DFT results

CsRbCu₂ZrSe₄ (P2) by HSE → theoretical smallest direct gap 3.00 eV, theoretical E_g^SOC 2.63 eV
CsCm₂F₈ (C2/m) by r²SCAN → theoretical energy gap 0.00 eV
TlCu₂O₄ (C2/c) by r²SCAN → volume per atom 10.9 Å³ per atom
CaAg₁₀Al₂ (Fmmm) by r²SCAN (remark: metallic, and in good metals electrons carry most of the heat) → PBEsol Wiedemann-Franz electronic thermal conductivity κ_el at 300 K 76 W/m·K, B/G 3.26, longitudinal wave velocity 3.94 km s⁻¹, speed of sound (transverse waves) 1.84 km s⁻¹, average acoustic velocity 2.07 km s⁻¹, Debye temp. 233 K, glass limit of κ_lat 0.61 W/m·K
K3Pm2DySe6 (C2/m) by r2SCAN+rVV10 → shortest Dy–Se bond length 2.88 angstrom, shortest Pm–Se bond length 2.94 angstrom, shortest K–Se bond length 3.27 angstrom
CaTa₂Ru₃ (P4/mmm) by r²SCAN → mean Bader basin volume V_Bader of Ca 12.9 Å^3, mean Bader basin volume V_Bader of Ta 13.2 Å^3, mean Bader basin volume V_Bader of Ru 21.2 Å^3
WFeRu2 (P4/mmm) by r²SCAN → bare plasma frequency ω_pl 4.81 eV, RMS Fermi velocity 4.26 ×10⁵ m/s, figure of merit ρ_0λ 10.2 ×10⁻¹⁶ Ω m², plasma frequency along the direction where it is lowest 4.41 eV, max. plasma freq. 5.00 eV, resistivity–mean free path product along the best axis 9.68 ×10⁻¹⁶ Ω m²
Hf₃ZrPd₂ (P4mm) by r²SCAN → modulus of rigidity 56.2 GPa, tensile modulus 149 GPa, Poisson's ratio σ 0.32, mass density 11.9 g/cc, bulk modulus 139 GPa, Ranganathan–Ostoja-Starzewski anisotropy index 0.73
Li₂MnNpCl₈ (P2/m) by r2SCAN+U+rVV10 → energy above the hull (EAH) 31 meV atom⁻¹, mass density 3.50 g/cc, ΔH_f (incl. SOC) -1.946 eV atom⁻¹
La₃Ga₄Al₂ (C2/m) by r²SCAN → interband contribution to ε_2 at 0.5 eV 12, interband contribution to ε_2 at 0.75 eV 12, interband contribution to ε_2 at 1 eV 14, interband contribution to ε_2 at 1.25 eV 18, interband contribution to ε_2 at 1.5 eV 24, interband contribution to ε_2 at 2 eV 15
Mg₈Ag₆In (R3̄) by r²SCAN → bare plasma frequency ω_pl 5.39 eV, RMS Fermi velocity 7.73 ×10⁵ m/s, figure of merit ρ_0λ 14.1 ×10⁻¹⁶ Ω m², plasma frequency along the direction where it is lowest 5.38 eV, max. plasma freq. 5.42 eV, resistivity–mean free path product along the best axis 13.4 ×10⁻¹⁶ Ω m²
LaPtAl₅ (P4/mmm) by r²SCAN → DOS at E_F with SOC 0.38 per eV per atom, atomization energy per atom with SOC 4.47 eV atom⁻¹
Dion–Jacobson RbNdTa₂O₇ (P4/mmm) by r²SCAN (remark: 4f levels left out) → energy above the hull (EAH) 42 meV atom⁻¹, mass density 7.00 g/cc, ΔH_f (incl. SOC) -3.147 eV atom⁻¹
AgCrHfS₄ (P2/m) by r2SCAN shifted to the HSE06 gap → principal refractive index at 589 nm (axis inclined 36° to c) 3.22, refractive index n at 36° from [100] (λ = 589 nm) 3.68, refractive index at 589 nm for light polarized along b 3.68
Na2Cu2ZrSe4 (C2/m) by r²SCAN → Cu 3d electron count per atom (filled states) 9.7, Cu 3d-band center vs. E_F (occupied states) -2.53 eV, Zr 4d electron count per atom (filled states) 2.7, Se 4p electron count per atom (filled states) 4.9, Se 4p-band center vs. E_F (occupied states) -3.63 eV
Co2AlB2 (Cmmm) by r²SCAN → electric field gradient (EFG) V_zz at cobalt nuclei 4.90 ×10²¹ V/m², η_Q(Co) 0.07, absolute value of eQV_zz/h at the cobalt nucleus 49.8 MHz, highest zero-field quadrupole resonance frequency of the Co nuclei 10.7 MHz, electric field gradient (EFG) V_zz at aluminum nuclei -0.72 ×10²¹ V/m², η_Q(Al) 0.93